DFT results

P21/c Hf₀.₇₅Zr₀.₂₅O₂ with 6.25% of the cations replaced by Gd, charge-balanced by O vacancies at 1.56% site concentration (0 GPa, Hf₂₃Zr₇Gd₂O₆₃ quasirandom supercell, single configuration) was studied in r2SCAN+rVV10, where its mean Gd charge state from Bader partitioning, positive for electron loss equals 2.20 e, its mean Hf charge state from Bader partitioning, positive for electron loss equals 2.72 e, its mean Zr charge state from Bader partitioning, positive for electron loss equals 2.67 e and its mean O charge state from Bader partitioning, positive for electron loss equals -1.36 e.
polar orthorhombic (Pca21) Hf0.5Zr0.5O2 with Gd on 12.5% of the cation sites and compensating vacancies on 3.12% of the O sites (clamped to the polar phase's (111) plane at -2% biaxial strain, in its own lowest orientation, one quasi-random Hf14Zr14Gd4O62 cell) was studied in r2SCAN+rVV10, where its mean Gd charge state from Bader partitioning, positive for electron loss equals 2.20 e, its mean Hf charge state from Bader partitioning, positive for electron loss equals 2.72 e, its mean Zr charge state from Bader partitioning, positive for electron loss equals 2.68 e and its mean O charge state from Bader partitioning, positive for electron loss equals -1.36 e.